Zr5Sn4 [No. 193] was studied in r²SCAN, where its average energy of a set of vacancies equals 1.08 eV.
Within r²SCAN, Y7Co6Al5 [Pmc21] is found to have an average energy of a set of vacancies of 0.20 eV.
Sc3Os2Si3 [No. 63] was studied in r²SCAN, where its average energy of a set of vacancies equals 2.75 eV.
MoIr2 [No. 63] was studied in r²SCAN, where its average energy of a set of vacancies equals 2.73 eV.
NbMo3Co4Si4 [No. 5] was studied in r²SCAN, where its average energy of a set of vacancies equals 1.95 eV.
Within r²SCAN, LaSi2 [No. 191] is found to have an average energy of a set of vacancies of 0.70 eV.
Within r²SCAN, ZrNi4Sn [No. 216] is found to have an average energy of a set of vacancies of 1.16 eV.
TaFeIr2Al2 [No. 164] was studied in r²SCAN, where its average energy of a set of vacancies equals 0.82 eV.
Y3Zn4Si4 [No. 71] was studied in r²SCAN, where its average energy of a set of vacancies equals 0.91 eV.
ThWCoSi2 [No. 66] was studied in r²SCAN, where its average energy of a set of vacancies equals 2.49 eV.
Within GGA-PBEsol, Ti3Al6Ge [No. 65] is found to have an average energy of a set of vacancies of 1.63 eV.
Within r²SCAN, LaCo2 [P6/mmm] is found to have an average energy of a set of vacancies of 2.05 eV.
Within r²SCAN, LiAu5 [No. 191] is found to have an average energy of a set of vacancies of 0.58 eV.